Computed values

hydroxylated monoclinic ZrO<sub>2</sub>(-111) surface (4.5 bridging OH/nm²), N atom (bonded to C and N, and to Zr of the surface) of intact adsorbed 1,2,4-triazole, at a coverage of 0.75/nm²; HSE06 ΔSCF on r²SCAN+rVV10 geometries (remark: its lab check passed, but had no case like this); core-level N 1s binding energy (from the vacuum level of the adsorbate-free surface, calibrated to one measured line) 405.19 eV
6L-WS<sub>2</sub> in the AbA-BcB-AbA-BcB-AbA-BcB configuration, site order: bottom to top, uppercase = anion; rev-vdW-DF2 (remark: not checked against measurements; this method probably binds layers somewhat too strongly); interlayer binding energy (per interface) 22.57 meV/Å²
hafnon (hafnium orthosilicate), nearest-neighbor v<sub>Hf</sub>–Ti<sub>Hf</sub> pair, net charge -2 e; r2SCAN meta-GGA; Bader charge of O (mean over 2 atoms 3.4 Å from the defect's centre) -1.45 e; Bader charge of O (mean over 2 atoms 3.8 Å from the defect's centre) -1.46 e; Bader charge of O (one atom 4.0 Å from the defect's centre) -1.45 e; Bader charge of Si (one atom 4.0 Å from the defect's centre) 3.19 e; Bader charge of Hf (one atom 4.3 Å from the defect's centre) 2.72 e
clean Al(100) surface after addition of 9.4 F/nm², recoil ejection of AlF from the surface, AlF recoiling as a unit along the outward normal, bound to the surface by 4 Al–F bonds, its Al initially 2.09 Å below the uppermost atom, 1.27 nm² supercell at 0 K; RPBE on r²SCAN geometries (remark: the same calculation in r2SCAN missed its lab check on differences between elements' cohesive energies); frozen-atom removal energy (to take neutral AlF far away with every atom frozen) 5.72 eV
cubic cerium(IV) oxide, Pd<sub>i</sub>; r2SCAN meta-GGA; Bader charge of the Pd atom (defect charge +4) 1.27 e; Bader charge of the Pd atom (defect charge +3) 1.06 e; Bader charge of the Pd atom (defect charge +2) 0.87 e; Bader charge of the Pd atom (defect charge +1) 0.63 e; Bader charge of the Pd atom (defect charge 0) 0.37 e; Bader charge of the Pd atom (defect charge -1) 0.31 e
(101)-oriented α-cristobalite SiO<sub>2</sub> with 4.9 single surface silanol groups per square nanometer, etch step (*O)3SiF + HCl(g) + H2O(g) → (*O)2SiClF + *OH + H2O(g) (HCl breaking the Si-O back bond, with H2O as the proton's relay), 1.63 nm² slab model; HSE06-D3(BJ)//r²SCAN+rVV10 (remark: not checked against measurements; a proton is already shared or passed in the adsorbed state); co-adsorption energy of both molecules before reaction (negative if bound) -1.34 eV
ordered Hf<sub>0.5</sub>Zr<sub>0.5</sub>O<sub>2</sub> [Pc], nearest-neighbor Ta<sub>Hf</sub>–Al<sub>Zr</sub> pair, polar orthorhombic phase, Hf and Zr in alternate (001) planes, charge -1, spin 1/2, about C1 symmetry, nucleus: O with 2 Zr at 2.03 to 2.17 Å and 1 Hf at 2.11 Å, 3.58 Å from the atom with the most spin; r²SCAN on HSE06 geometries; quadrupole coupling eQVzz/h of ¹⁷O 1.37 MHz; net spin on the atom (in its Voronoi cell) 0.011 electrons
amorphous InGaZnO4, reaction Ga-O + NH3 → Ga-NH2 + H-O of one molecule with one Ga-O bond, at one 2 Å bond picked for a low transition state, with the attacked Ga bonded to 5 O, and the leaving O to 2 Ga and 2 In at angles of 93°, 100° and 121° to the bond; rev-vdW-DF2 on r²SCAN+rVV10 geometries (remark: barely checked against measurements; a learned potential made the glass; other bonds change too; probably about 0.2 eV too low, to judge by coupled cluster on molecules; the search is unsure in glasses with a metal; the attacked bond doesn't fully break); transition-state energy (relative to the free gas and the empty glass) 0.50 eV
Cl<sub>2</sub> on fluorinated anatase TiO<sub>2</sub>(101), 5.2 terminal + 5.2 bridging F per nm², molecular adsorption, coverage 0.86 nm⁻²; RPBE-D3//r²SCAN+rVV10 (remark: not checked against measurements); adsorption energy (negative if bound) -0.20 eV
amorphous In-Ga-Zn-O (In:Ga:Zn = 10:1:1), In atom (bonded to 5 O; 3.65 Å from the defect) at an O vacancy with one H 3.3 Å away (charge -1; as H on metal; the missing O was bonded to 2 Ga and 1 Zn; the metals nearest to the vacant site are Ga at 1.6 Å, In at 2.0 Å, Ga at 2.2 Å, Zn at 3.3 Å and In at 3.7 Å); LAK on r²SCAN geometries (remark: such values missed their lab check, which had only other elements; a learned potential made the glass; it may ionize in a larger cell; metals trap two of the electrons, and in HSE06 such forms are almost never as stable as charge +1; includes a lasting rearrangement of the glass); quadrupole coupling C_Q of ¹¹⁵In 296 MHz
bare AlN (10-10) surface, reaction N2H4(g) → NH2* + NH2* (dissociative adsorption; NH2 goes to the Al atom and NH2 to the N atom) at two top atoms that face each other across a trough (bare Al and bare N), lateral cell size 1.23 nm²; HSE06-D3(BJ)//r²SCAN+rVV10 (remark: its k-points omit Γ, so the gap may be too wide); theoretical gap of the thin slab with its surface states (before the step) 4.16 eV; highest occupied level of the slab (before the step, relative to vacuum) -6.33 eV; lowest unoccupied level of the slab (before the step, relative to vacuum) -2.16 eV; theoretical gap of the thin slab with its surface states (at the transition state) 3.19 eV; theoretical gap of the thin slab with its surface states (with the products adsorbed) 2.95 eV
interstitial oxygen near the HfO<sub>2</sub>/Si(001) heterointerface, 0.9 Å into the amorphous HfO2 from interface 2, the lower (001) face of Si against HfO2, bonded to 1 Hf + 1 Si at charge 0, bonded to 1 Hf + 1 Si at charge -2; HSE06 hybrid DFT (remark: one site in one model; shallow levels aren't counted; the defect moves or rebonds away from this site); stable charge across the gap of Si 0.00 e